Computed values

At the r²SCAN+rVV10 level, a C atom (bonded to 3 H and C; C-C 1.51 Å) of intact adsorbed Si(OEt)4 on bare Ru(0001) slab (adsorption density 0.99 nm⁻²) shows a bond length C-H of 1.09 Å and a height above the adsorbate-free surface's top heavy atom of 6.5 Å.
According to r²SCAN+rVV10, a C atom (in a molecule with no bond to the surface; bonded to 3 H and C; one of 6 alike) of intact adsorbed SiH2(NHtBu)2 on SiO2 (amorphous, 4.1 surface OH per nm²) (adsorption density 0.69 nm⁻²) (remark: one small patch, and a learned potential made the glass; the surface is metastable, as it has a lower form) has a bond length C-H of 1.09 Å, a bond length C-C of 1.53 Å and a height above the adsorbate-free surface's top heavy atom of 2.0 Å.